Simulation summary

MACE-MPA-0 (machine-learned potential) run on CrFeGa2 (space group P4/mmm), uniaxial strain ∥ [110]: +0.8% finished: V/N = 13.5 Å³ per atom
PET-OMat-S (machine-learned potential) run on W5SnSi9 (space group Fmm2) finished: V/N = 14.3 Å³ per atom